Computed values

Task: estimate the r2SCAN+rVV10 result for orthorhombic Ag3Gd2CsTe5 (Cmcm, No. 63).
Answer: RMS atomic displacement (Cs, a axis, 298 K) 0.144 Å, rms vibrational amplitude of Cs in the b direction at 298 K 0.138 Å, 298 K rms displacement ⟨u_c²⟩^(1/2) of cesium atoms 0.136 Å, RMS atomic displacement (Ag, a axis, 298 K) 0.143 Å, rms vibrational amplitude of Ag in the b direction at 298 K 0.146 Å and 298 K rms displacement ⟨u_c²⟩^(1/2) of silver atoms 0.155 Å

Task: estimate the r²SCAN result for monoclinic IrScO4 (P21/c, No. 14).
Answer: RMS atomic displacement (Sc, a axis, 298 K) 0.073 Å, rms vibrational amplitude of Sc in the b direction at 298 K 0.069 Å, 298 K rms displacement ⟨u_c²⟩^(1/2) of scandium atoms 0.071 Å, RMS atomic displacement (Ir, a axis, 298 K) 0.054 Å, rms vibrational amplitude of Ir in the b direction at 298 K 0.051 Å and 298 K rms displacement ⟨u_c²⟩^(1/2) of iridium atoms 0.049 Å

Task: estimate the r²SCAN result for monoclinic RbBa2N15 (P2/c, No. 13).
Answer: RMS atomic displacement (Rb, a axis, 298 K) 0.193 Å, rms vibrational amplitude of Rb in the b direction at 298 K 0.143 Å, 298 K rms displacement ⟨u_c²⟩^(1/2) of rubidium atoms 0.170 Å, RMS atomic displacement (Ba, a axis, 298 K) 0.118 Å, rms vibrational amplitude of Ba in the b direction at 298 K 0.120 Å and 298 K rms displacement ⟨u_c²⟩^(1/2) of barium atoms 0.110 Å

Q: What does r²SCAN give for monoclinic Y4CaS7 (Cm, No. 8)?
A: The RMS atomic displacement (S, a axis, 298 K) is 0.100 Å, the rms vibrational amplitude of S in the b direction at 298 K is 0.090 Å and the 298 K rms displacement ⟨u_c²⟩^(1/2) of sulfur atoms is 0.115 Å.

Q: What does r2SCAN+U give for monoclinic chromium niobate (C2/m, No. 12)?
A: The RMS atomic displacement (Cr, a axis, 298 K) is 0.059 Å, the rms vibrational amplitude of Cr in the b direction at 298 K is 0.056 Å, the 298 K rms displacement ⟨u_c²⟩^(1/2) of chromium atoms is 0.057 Å, the RMS atomic displacement (Nb, a axis, 298 K) is 0.057 Å, the rms vibrational amplitude of Nb in the b direction at 298 K is 0.057 Å and the 298 K rms displacement ⟨u_c²⟩^(1/2) of niobium atoms is 0.056 Å.

Q: What does r²SCAN give for monoclinic potassium heptafluoroniobate(V) (P21/c, No. 14)?
A: The RMS atomic displacement (K, a axis, 298 K) is 0.148 Å, the rms vibrational amplitude of K in the b direction at 298 K is 0.143 Å, the 298 K rms displacement ⟨u_c²⟩^(1/2) of potassium atoms is 0.142 Å, the RMS atomic displacement (Nb, a axis, 298 K) is 0.111 Å, the rms vibrational amplitude of Nb in the b direction at 298 K is 0.109 Å and the 298 K rms displacement ⟨u_c²⟩^(1/2) of niobium atoms is 0.110 Å.

Task: estimate the r2SCAN+U result for monoclinic CrNa2F4 (P21/c, No. 14).
Answer: RMS atomic displacement (F, a axis, 298 K) 0.122 Å, rms vibrational amplitude of F in the b direction at 298 K 0.123 Å and 298 K rms displacement ⟨u_c²⟩^(1/2) of fluorine atoms 0.119 Å

Q: What does r²SCAN give for DyOF (R-3m)?
A: The 298 K rms displacement ⟨u_c²⟩^(1/2) of dysprosium atoms is 0.062 Å, the rms thermal displacement of Dy atoms normal to the c axis at 298 K is 0.061 Å, the 298 K rms displacement ⟨u_c²⟩^(1/2) of oxygen atoms is 0.074 Å, the rms thermal displacement of O atoms normal to the c axis at 298 K is 0.071 Å, the 298 K rms displacement ⟨u_c²⟩^(1/2) of fluorine atoms is 0.083 Å and the rms thermal displacement of F atoms normal to the c axis at 298 K is 0.088 Å.

Task: estimate the r²SCAN result for CaH2P4O12 (P21/c).
Answer: RMS atomic displacement (P, a axis, 298 K) 0.108 Å, rms vibrational amplitude of P in the b direction at 298 K 0.099 Å, 298 K rms displacement ⟨u_c²⟩^(1/2) of phosphorus atoms 0.091 Å, RMS atomic displacement (O, a axis, 298 K) 0.134 Å, rms vibrational amplitude of O in the b direction at 298 K 0.121 Å and 298 K rms displacement ⟨u_c²⟩^(1/2) of oxygen atoms 0.128 Å

Q: What does r²SCAN give for BaNd2PtO5 (P4/mbm)?
A: The 298 K rms displacement ⟨u_c²⟩^(1/2) of oxygen atoms is 0.090 Å and the rms thermal displacement of O atoms normal to the c axis at 298 K is 0.095 Å.

Task: estimate the r2SCAN+U result for MnCO3 (P2/c).
Answer: RMS atomic displacement (O, a axis, 298 K) 0.113 Å, rms vibrational amplitude of O in the b direction at 298 K 0.100 Å and 298 K rms displacement ⟨u_c²⟩^(1/2) of oxygen atoms 0.110 Å

Q: What does r²SCAN give for tetragonal ZnRaAsF (P4/nmm, No. 129)?
A: The 298 K rms displacement ⟨u_c²⟩^(1/2) of fluorine atoms is 0.120 Å and the rms thermal displacement of F atoms normal to the c axis at 298 K is 0.110 Å.

Q: What does r2SCAN+rVV10 give for hexagonal SrBa2I6 (P-62m, No. 189)?
A: The 298 K rms displacement ⟨u_c²⟩^(1/2) of barium atoms is 0.139 Å, the rms thermal displacement of Ba atoms normal to the c axis at 298 K is 0.129 Å, the 298 K rms displacement ⟨u_c²⟩^(1/2) of strontium atoms is 0.118 Å, the rms thermal displacement of Sr atoms normal to the c axis at 298 K is 0.168 Å, the 298 K rms displacement ⟨u_c²⟩^(1/2) of iodine atoms is 0.146 Å and the rms thermal displacement of I atoms normal to the c axis at 298 K is 0.138 Å.

Q: What does r2SCAN+rVV10 give for orthorhombic K2SiAs2 (Ibam, No. 72)?
A: The RMS atomic displacement (As, a axis, 298 K) is 0.137 Å, the rms vibrational amplitude of As in the b direction at 298 K is 0.129 Å and the 298 K rms displacement ⟨u_c²⟩^(1/2) of arsenic atoms is 0.112 Å.

Task: estimate the r2SCAN+U result for 1:2 ordered perovskite barium cobalt niobate.
Answer: 298 K rms displacement ⟨u_c²⟩^(1/2) of barium atoms 0.077 Å, rms thermal displacement of Ba atoms normal to the c axis at 298 K 0.078 Å, 298 K rms displacement ⟨u_c²⟩^(1/2) of cobalt atoms 0.071 Å, rms thermal displacement of Co atoms normal to the c axis at 298 K 0.067 Å, 298 K rms displacement ⟨u_c²⟩^(1/2) of niobium atoms 0.055 Å and rms thermal displacement of Nb atoms normal to the c axis at 298 K 0.058 Å

Q: What does r²SCAN give for KBeF3 (P212121)?
A: The RMS atomic displacement (F, a axis, 298 K) is 0.137 Å, the rms vibrational amplitude of F in the b direction at 298 K is 0.165 Å and the 298 K rms displacement ⟨u_c²⟩^(1/2) of fluorine atoms is 0.182 Å.

Task: estimate the r²SCAN result for orthorhombic Ti3B4 (Immm, No. 71).
Answer: RMS atomic displacement (Ti, a axis, 298 K) 0.049 Å, rms vibrational amplitude of Ti in the b direction at 298 K 0.048 Å, 298 K rms displacement ⟨u_c²⟩^(1/2) of titanium atoms 0.047 Å, RMS atomic displacement (B, a axis, 298 K) 0.055 Å, rms vibrational amplitude of B in the b direction at 298 K 0.062 Å and 298 K rms displacement ⟨u_c²⟩^(1/2) of boron atoms 0.059 Å

Q: What does r²SCAN give for rhombohedral Cr3AlZn2Se8 (R-3m, No. 166)?
A: The 298 K rms displacement ⟨u_c²⟩^(1/2) of selenium atoms is 0.081 Å and the rms thermal displacement of Se atoms normal to the c axis at 298 K is 0.082 Å.

Q: What does r²SCAN give for trigonal Zn2MgAs2 (P-3m1, No. 164)?
A: The 298 K rms displacement ⟨u_c²⟩^(1/2) of magnesium atoms is 0.128 Å, the rms thermal displacement of Mg atoms normal to the c axis at 298 K is 0.133 Å, the 298 K rms displacement ⟨u_c²⟩^(1/2) of zinc atoms is 0.123 Å, the rms thermal displacement of Zn atoms normal to the c axis at 298 K is 0.107 Å, the 298 K rms displacement ⟨u_c²⟩^(1/2) of arsenic atoms is 0.100 Å and the rms thermal displacement of As atoms normal to the c axis at 298 K is 0.094 Å.

Task: estimate the r2SCAN+U result for orthorhombic Ti2MnSbO8 (Cmmm, No. 65).
Answer: RMS atomic displacement (Mn, a axis, 298 K) 0.063 Å, rms vibrational amplitude of Mn in the b direction at 298 K 0.064 Å, 298 K rms displacement ⟨u_c²⟩^(1/2) of manganese atoms 0.051 Å, RMS atomic displacement (Ti, a axis, 298 K) 0.068 Å, rms vibrational amplitude of Ti in the b direction at 298 K 0.078 Å and 298 K rms displacement ⟨u_c²⟩^(1/2) of titanium atoms 0.061 Å

Task: estimate the r2SCAN+rVV10 result for monoclinic ZrMnSe4 (C2/m, No. 12).
Answer: RMS atomic displacement (Se, a axis, 298 K) 0.110 Å, rms vibrational amplitude of Se in the b direction at 298 K 0.096 Å and 298 K rms displacement ⟨u_c²⟩^(1/2) of selenium atoms 0.101 Å

Q: What does r2SCAN+rVV10 give for trigonal ZnCdTe2 (P3m1, No. 156)?
A: The 298 K rms displacement ⟨u_c²⟩^(1/2) of cadmium atoms is 0.138 Å, the rms thermal displacement of Cd atoms normal to the c axis at 298 K is 0.156 Å, the 298 K rms displacement ⟨u_c²⟩^(1/2) of zinc atoms is 0.134 Å, the rms thermal displacement of Zn atoms normal to the c axis at 298 K is 0.135 Å, the 298 K rms displacement ⟨u_c²⟩^(1/2) of tellurium atoms is 0.115 Å and the rms thermal displacement of Te atoms normal to the c axis at 298 K is 0.125 Å.

Q: What does r2SCAN+U give for GdCr3(BO3)4 (R32)?
A: The 298 K rms displacement ⟨u_c²⟩^(1/2) of gadolinium atoms is 0.075 Å, the rms thermal displacement of Gd atoms normal to the c axis at 298 K is 0.076 Å, the 298 K rms displacement ⟨u_c²⟩^(1/2) of chromium atoms is 0.063 Å, the rms thermal displacement of Cr atoms normal to the c axis at 298 K is 0.055 Å, the 298 K rms displacement ⟨u_c²⟩^(1/2) of boron atoms is 0.076 Å and the rms thermal displacement of B atoms normal to the c axis at 298 K is 0.063 Å.

Q: What does r²SCAN give for SmIr2Si2 (I4/mmm)?
A: The 298 K rms displacement ⟨u_c²⟩^(1/2) of samarium atoms is 0.065 Å, the rms thermal displacement of Sm atoms normal to the c axis at 298 K is 0.068 Å, the 298 K rms displacement ⟨u_c²⟩^(1/2) of iridium atoms is 0.063 Å, the rms thermal displacement of Ir atoms normal to the c axis at 298 K is 0.050 Å, the 298 K rms displacement ⟨u_c²⟩^(1/2) of silicon atoms is 0.063 Å and the rms thermal displacement of Si atoms normal to the c axis at 298 K is 0.062 Å.

Q: What does r²SCAN give for orthorhombic AlSnO4B (Pnma, No. 62)?
A: The RMS atomic displacement (B, a axis, 298 K) is 0.073 Å, the rms vibrational amplitude of B in the b direction at 298 K is 0.062 Å, the 298 K rms displacement ⟨u_c²⟩^(1/2) of boron atoms is 0.072 Å, the RMS atomic displacement (O, a axis, 298 K) is 0.082 Å, the rms vibrational amplitude of O in the b direction at 298 K is 0.063 Å and the 298 K rms displacement ⟨u_c²⟩^(1/2) of oxygen atoms is 0.077 Å.

Q: What does r²SCAN give for hexagonal CuEr3GeS7 (P63, No. 173)?
A: The 298 K rms displacement ⟨u_c²⟩^(1/2) of erbium atoms is 0.101 Å, the rms thermal displacement of Er atoms normal to the c axis at 298 K is 0.088 Å, the 298 K rms displacement ⟨u_c²⟩^(1/2) of copper atoms is 0.147 Å, the rms thermal displacement of Cu atoms normal to the c axis at 298 K is 0.090 Å, the 298 K rms displacement ⟨u_c²⟩^(1/2) of germanium atoms is 0.074 Å and the rms thermal displacement of Ge atoms normal to the c axis at 298 K is 0.085 Å.

Q: What does r²SCAN give for orthorhombic OsGd3O7 (Amm2, No. 38)?
A: The RMS atomic displacement (O, a axis, 298 K) is 0.078 Å, the rms vibrational amplitude of O in the b direction at 298 K is 0.097 Å and the 298 K rms displacement ⟨u_c²⟩^(1/2) of oxygen atoms is 0.116 Å.

Q: What does r²SCAN give for KLiPO3F·H2O (P21/c)?
A: The RMS atomic displacement (K, a axis, 298 K) is 0.147 Å, the rms vibrational amplitude of K in the b direction at 298 K is 0.143 Å, the 298 K rms displacement ⟨u_c²⟩^(1/2) of potassium atoms is 0.141 Å, the RMS atomic displacement (Li, a axis, 298 K) is 0.127 Å, the rms vibrational amplitude of Li in the b direction at 298 K is 0.132 Å and the 298 K rms displacement ⟨u_c²⟩^(1/2) of lithium atoms is 0.126 Å.

Q: What does r²SCAN give for orthorhombic Fe2MoB4 (Immm, No. 71)?
A: The RMS atomic displacement (B, a axis, 298 K) is 0.058 Å, the rms vibrational amplitude of B in the b direction at 298 K is 0.064 Å and the 298 K rms displacement ⟨u_c²⟩^(1/2) of boron atoms is 0.063 Å.

Task: estimate the r²SCAN result for monoclinic CuLa2S4 (P21/c, No. 14).
Answer: RMS atomic displacement (La, a axis, 298 K) 0.097 Å, rms vibrational amplitude of La in the b direction at 298 K 0.085 Å, 298 K rms displacement ⟨u_c²⟩^(1/2) of lanthanum atoms 0.103 Å, RMS atomic displacement (Cu, a axis, 298 K) 0.170 Å, rms vibrational amplitude of Cu in the b direction at 298 K 0.181 Å and 298 K rms displacement ⟨u_c²⟩^(1/2) of copper atoms 0.111 Å

Q: What does r²SCAN give for monoclinic Ga2Gd4O9 (P21/c, No. 14)?
A: The RMS atomic displacement (Gd, a axis, 298 K) is 0.067 Å, the rms vibrational amplitude of Gd in the b direction at 298 K is 0.069 Å, the 298 K rms displacement ⟨u_c²⟩^(1/2) of gadolinium atoms is 0.075 Å, the RMS atomic displacement (Ga, a axis, 298 K) is 0.071 Å, the rms vibrational amplitude of Ga in the b direction at 298 K is 0.067 Å and the 298 K rms displacement ⟨u_c²⟩^(1/2) of gallium atoms is 0.066 Å.

Task: estimate the r²SCAN result for rhombohedral Ni6Nb7 (R-3m, No. 166).
Answer: 298 K rms displacement ⟨u_c²⟩^(1/2) of niobium atoms 0.065 Å, rms thermal displacement of Nb atoms normal to the c axis at 298 K 0.067 Å, 298 K rms displacement ⟨u_c²⟩^(1/2) of nickel atoms 0.073 Å and rms thermal displacement of Ni atoms normal to the c axis at 298 K 0.067 Å